Computed values

Task: estimate the DFT (r2SCAN) result for monoclinic AlNbO4 (40-1).
Answer: surface energy σ 0.90 J/m²

Task: estimate the DFT (r2SCAN) result for a (331) slab of titanium zinc carbide Ti3Zn3C (space group Fd-3m, no. 227).
Answer: surface energy σ 2.23 J/m²

Q: What does r²SCAN+rVV10 give for a (001) slab of copper zinc telluride CuZnTe2 (space group I-42d, no. 122)?
A: The surface energy σ is 0.53 J/m².

Task: estimate the DFT (r2SCAN) result for a (10-12) slab of Mn-Al compound MnAl3 (space group P-6m2, no. 187).
Answer: surface energy σ 1.38 J/m²

Task: estimate the DFT-PBEsol result for a (110) slab of tantalum aluminum antimonide Ta6AlSb (space group Pm-3, no. 200).
Answer: surface energy σ 2.31 J/m²

Task: estimate the DFT (r2SCAN) result for the (10-10) surface of Pt2Si3 (space group P63/mmc).
Answer: surface energy σ 1.13 J/m²

Q: What does DFT (r2SCAN) give for a (01-15) slab of manganese palladium oxide MnPd3O8 (space group R-3m, no. 166) (remark: may be polar)?
A: The surface energy σ is 1.51 J/m².

Task: estimate the DFT (r2SCAN) result for a (100) slab of scandium mercury nitride Sc3HgN (space group Pm-3m, no. 221).
Answer: surface energy σ 1.59 J/m²